{"formula": "MgPd6Ga8(0001) slab", "sg": "R-3, rhombohedral", "case": "10.3 Å film", "xc": "rev-vdW-DF2", "remark": "doubtful", "density of states within about 0.2 eV of the Fermi level [states/eV per atom]": 0.330}
{"formula": "Ga2Al5PAs6", "sg": "Cm, monoclinic", "case": "neutral Ga antisite on the Al site (site 5 of 5), 28-atom cell", "xc": "hybrid DFT (HSE06)", "computed widest gap near the Fermi level [eV]": 2.013, "computed gap between filled and empty levels [eV]": 2.013}
{"formula": "MgSn3O4", "sg": "I4mm, tetragonal", "case": "two-dimensional structure, 1 layer", "xc": "DFT (r2SCAN)", "remark": "doubtful", "ionization potential [eV]": 3.4}
{"formula": "CCdTS", "sg": "Fmm2, orthorhombic", "xc": "hybrid DFT (HSE06)", "hole mass (harmonic mean over directions) [m_e]": 0.381}
{"formula": "PtAu15", "sg": "P-6m2", "xc": "DFT (PBEsol)", "density of states within about 0.4 eV of the Fermi level [states/eV per atom]": 0.331}
{"formula": "ScZr2Au6(100) slab", "sg": "C2/m, monoclinic", "case": "6.5 Å film", "xc": "hybrid DFT (HSE06)", "work function [eV]": 3.6}
{"formula": "Sn3Ge5Si4", "sg": "Cm", "case": "neutral Si vacancy (next to 3 Ge and 1 Si), 36-atom cell, from the pure elements", "xc": "MACE-MPA-0 (machine-learned potential)", "remark": "doubtful", "formation energy [eV]": 0.7}
{"formula": "LaCoZn(10-10) slab", "sg": "P-62m, hexagonal", "case": "12.1 Å film", "xc": "DFT (r2SCAN)", "mean distance to the nearest neighbour [Å]": 2.522, "distance between the film's outermost nuclei [Å]": 10.77, "shortest distance between two atoms [Å]": 2.357}
{"formula": "FeNi4Zn3", "sg": "P4/mmm, tetragonal", "xc": "DFT (PBEsol)", "elastic constant C13 [GPa]": 160.7, "elastic constant C33 [GPa]": 223.2, "elastic constant C44 [GPa]": 124.1, "largest spin moment on one atom [μB]": 2.609, "Poisson's ratio (Hill average)": 0.315}
{"formula": "KAlSeS", "sg": "C2, monoclinic", "xc": "hybrid DFT (HSE06)", "formation energy [eV/atom]": -1.3}
{"formula": "TiNi2Al5", "sg": "I4/mmm", "case": "(100) surface, 5.9 Å film", "xc": "DFT (r2SCAN)", "computed band gap [eV]": 0.0}
{"formula": "lithium niobite (LiNbO2)", "case": "Cd at the Nb position, 1 in 8", "xc": "hybrid DFT (HSE06)", "computed gap between filled and empty levels [eV]": 0.203, "largest spin moment on one atom [μB]": 0.432}
{"formula": "BaLaAuTe3", "sg": "P21/m, monoclinic", "case": "neutral vacancy on the Te sublattice (next to 3 Au, 2 Ba and 1 La), 24-atom cell, from the pure elements", "xc": "DFT (r2SCAN)", "remark": "doubtful: it includes the strain energy of another functional's geometry", "formation energy [eV]": 1.7}
{"formula": "Au2Cu3InSn6(11-20) slab", "sg": "R-3, rhombohedral", "case": "7.5 Å film", "xc": "DFT (PBEsol)", "work function [eV]": 4.3}
{"formula": "Ba2ThAg2Se5", "sg": "C2/m, monoclinic", "xc": "DFT (PBEsol)", "electron effective mass [m_e]": 0.46}
{"formula": "FeHgO", "sg": "C2/m, monoclinic", "xc": "DFT (LDA)", "density of states within about 0.2 eV of the Fermi level [states/eV per atom]": 0.733, "spin polarisation near the Fermi level [%]": -33.76, "largest spin moment on one atom [μB]": 2.449}
{"formula": "Ti5W", "sg": "Cmmm, orthorhombic", "xc": "DFT (PBEsol)", "formation energy [eV/atom]": 0.0}
{"formula": "FeRhPd", "sg": "P4/nmm, tetragonal", "xc": "PET-OMat-S (machine-learned potential)", "shear modulus (Hill average) [GPa]": 130.8, "Young's modulus (Hill average) [GPa]": 338.4, "elastic constant C11 [GPa]": 469.8, "elastic constant C12 [GPa]": 136.7, "elastic constant C13 [GPa]": 218.7, "elastic constant C33 [GPa]": 367.1}
{"formula": "ScZrRu2", "sg": "Fm-3m, cubic", "xc": "DFT (r2SCAN)", "formation energy [eV/atom]": -0.7}
{"formula": "MnFeIrAl", "sg": "R3m, rhombohedral", "case": "Zn at the Fe position, 1 in 8", "xc": "DFT (PBEsol)", "remark": "doubtful", "density of states within about 0.4 eV of the Fermi level [states/eV per atom]": 0.663, "spin polarisation near the Fermi level [%]": 1.27, "net spin moment of the cell [μB]": 0.700, "largest spin moment on one atom [μB]": 2.889}
{"formula": "PdTi2Ge2", "sg": "P4/mbm", "xc": "r2SCAN-L", "density of states within about 0.2 eV of the Fermi level [states/eV per atom]": 0.657}
{"formula": "ScCoPdZn", "sg": "F-43m, cubic", "case": "Ni at the Pd position, 1 in 8", "xc": "r2SCAN+rVV10", "density of states within about 0.4 eV of the Fermi level [states/eV per atom]": 0.450}
{"formula": "Sn5Ge6Si5", "sg": "P1", "case": "As substituting for Ge (site 5 of 6), 1 in 12", "xc": "hybrid DFT (HSE06)", "remark": "doubtful: it includes the strain energy of another functional's geometry", "substitution energy [eV]": 0.4}
{"formula": "ScRu4Sn3", "sg": "I4/mmm, tetragonal", "case": "Al at the Sn position (site 2 of 2), 1 in 12", "xc": "DFT (PBEsol)", "substitution energy [eV]": -0.8}